With r²SCAN, we obtain for hexagonal Ru-Al compound RuAl3 in P63/mmc, No. 194 (+1% biaxial strain parallel to (11-20)) a (11-20) out-of-plane strain of -0.623 %.
Calculations on hexagonal Ba-Ag-Bi compound BaAgBi in P63/mmc, No. 194 (-1.5% biaxial strain parallel to (11-20)) with GGA-PBEsol yield a (11-20) out-of-plane strain of 0.965 %.
With r²SCAN, we obtain for TaW4MoN6 in P-6m2 (+3% biaxial strain in the (11-20) plane) a (11-20) out-of-plane strain of -1.802 %.
Calculations on hexagonal strontium nickelate in P63mc, No. 186 (-1.5% biaxial strain parallel to (11-20)) with HSE yield a (11-20) out-of-plane strain of 0.628 %.
With r²SCAN, we obtain for CaIn2 in P63/mmc (+3% biaxial strain in the (11-20) plane) a (11-20) out-of-plane strain of -1.639 %.
Calculations on trigonal Ni-Ag-Pd-In compound NiAgPd2In2 in P3m1, No. 156 (-2% biaxial strain parallel to (11-20)) with r²SCAN yield a (11-20) out-of-plane strain of 1.881 %.
Calculations on trigonal GaBP2 in P3m1, No. 156 (-0.8% biaxial strain parallel to (11-20)) with r²SCAN yield a (11-20) out-of-plane strain of 0.337 %.
With HSE, we obtain for Na2SrSe2 in P-3m1 (-1% biaxial strain in the (11-20) plane) a (11-20) out-of-plane strain of 0.701 %.